Simulation summary

tetragonal V4Ru5Si [P4/mmm, tetragonal], Ru-99 Mossbauer data / DFT (r2SCAN) / average Mössbauer isomer shift (IS) referenced to ruthenium metal: -0.04 mm/s